Computed values

β-tin-type InSb (I$\bar{4}$m2, no. 119), Sn$_{\mathrm{Sb}}$, biaxial ε$_∥$ = -0.8% on (001), 12.5% Sn by DFT-PBEsol -> N(E) within ~0.4 eV of E$_F$ 0.396 states/eV per atom
SrLaSn$_8$ (Amm2, no. 38) by MACE-MPA-0 (machine-learned potential) -> formation enthalpy -0.39 eV per atom